crystal; symmetry; theory; result
Cs8NaLi3Ge12As4; R3; hybrid DFT (HSE06); "calculated least direct gap 2.21 eV; calculated band gap with spin-orbit coupling 2.18 eV; density 4.10 g/cm³; energy above competing phases 39 meV/atom"
orthorhombic Ac₃Sb₂N; No. 62; DFT (r2SCAN); "calculated least direct gap 0.32 eV; calculated band gap with spin-orbit coupling 0.21 eV"
monoclinic copper nickel manganese oxide Cu₂NiMn₃O₈; No. 12; r2SCAN+U; calculated least direct gap 0.34 eV
orthorhombic BSI; No. 29; r2SCAN+rVV10; "calculated least direct gap 2.35 eV; calculated band gap with spin-orbit coupling 2.03 eV"
triclinic silver bismuth indium oxide AgBi₁₂In₁₉O₄₈; No. 2; r2SCANh; "calculated least direct gap 2.01 eV; density 7.87 g/cm³"
Sr5O2(AsO3)(AsO4); P1; HSEsol; "calculated least direct gap 4.25 eV; density 4.59 g/cm³; energy above competing phases 56 meV/atom"
ZnInF3; Pm-3m; hybrid DFT (HSE06); "calculated least direct gap 3.93 eV; calculated band gap with spin-orbit coupling 3.55 eV"
tetragonal strontium vanadium oxide Sr₃VO₅; No. 90; hybrid DFT (HSE06); calculated least direct gap 2.61 eV